Within DFT (PBEsol), Ta2S5 (Pmmn) (remark: without LO-TO splitting) is found to have a highest phonon wavenumber at q = 0 (without LO–TO splitting) of 522 cm^-1.